Within PBEsol, C-doped BaTiO3 perovskite (1 C replacing Ti per 8 f.u.) (fully optimized at 0 GPa, space group R3m, pseudocubic axes chosen so that a ≤ b ≤ c) (remark: not checked against measurements; functionals give different forms of the perovskite cell; includes local shifts around the defects) is found to have an average Ti polar off-centering along a of 0.119 Å, a polar displacement parallel to b averaged over titanium sites of 0.119 Å and an average c-axis polar displacement of titanium atoms of 0.119 Å.
Within r2SCAN, Zn_Si in zinc blende SiC (spin state with total moment 3 μB for defect charge +1 and 2 μB for defect charge 0) (remark: the carrier changes its orbital on the way; such barriers missed their lab check, and real ones can be far lower) is found to have a Marcus activation energy for electron capture by the defect in charge state +1 of 2.41 eV, a hole capture barrier Eb (classical, CCD, initial charge state q = 0) of 0.01 eV and a non-radiative hole-capture barrier by Marcus theory, starting from charge state 0 of 0.01 eV.
An ordered monolayer of the thiol C18H38S (R-SH → RS* + ½ H2, R = octadecyl) on unfunctionalized ZrN(100) (packing density 4.77 molecules/nm², 1 per supercell) was studied in rev-vdW-DF2 (remark: this kind of calculation missed its lab check), where its height of the monolayer's topmost atom above that of the uncoated surface, excluding hydrogen atoms equals 22.4 Å.
Within r2SCAN+rVV10, a single Ir adatom on Ag(111) under 1.5% of biaxial tension (remark: not checked against measurements; the saddle is unconfirmed; functionals disagree on its spin) is found to have an adatom migration barrier for hopping in the most favorable direction of 0.038 eV.